Calculated properties

r2SCAN+rVV10 gives Nd11As12Se11 in Pm a formation energy from the elements of -1.6 eV atom⁻¹.
r2SCAN meta-GGA predicts that Ir3YB in Pc, #7 has an average volume per atom of 15 Å³ per atom.
r2SCAN+U predicts that AlVO4 in I-4 has an average volume per atom of 20 Å³ per atom.
r2SCAN meta-GGA predicts that MgBaSb in P4/nmm, #129 has a calculated band gap of 0.0 eV.
r2SCAN+U+rVV10 predicts that TcWV6Cu4O24 in P2_1/c, #14 has an incompressibility of 139 GPa.
r2SCAN meta-GGA predicts that SrCu9In2 in P4/mbm has a rigidity modulus of 42 GPa and an E-modulus of 111 GPa.
r2SCANh predicts that Cu12Hg5BeSn6Se18S6 in P1 has a formation energy from the elements of -0.4 eV atom⁻¹.
r2SCAN meta-GGA gives Sr2Na3SbO6 in Fddd, #70 a magnetic moment of 0.0 Bohr magnetons per atom.